Formula; Space group; System; Theory; Remark; Relaxation energy in charge state -1, from the equilibrium geometry of charge state -2 [eV]; Huang–Rhys factor on the q = -1 potential energy surface, starting from the q = -2 structure; ħΩ (charge -1, -1/-2 configuration coordinate) [meV]; Relaxation energy in charge state -2, from the equilibrium geometry of charge state -1 [eV]; Huang–Rhys factor on the q = -2 potential energy surface, starting from the q = -1 structure; ħΩ (charge -2, -1/-2 configuration coordinate) [meV]
monoclinic HfO2; P21/c; Au on Hf's site, net spin 0 μB at charge -1 and 1 μB at charge -2; DFT-r2SCAN; such values missed their lab check; 1.18; 26; 40; 1.23; 29; 37